First-principles data

At the LAK on r2SCAN geometries level, an O atom (bonded to 1 In, 1 Ga and 1 Zn at 1.84 to 2.08 Å) in InGaZnO$_4$ (amorphous, low density, 4.75 g/cm³) (pristine, quenched model 7) (remark: such values missed their lab check; a learned potential made the glass) shows a ¹⁷O quadrupolar coupling constant C_Q of 5.10 MHz.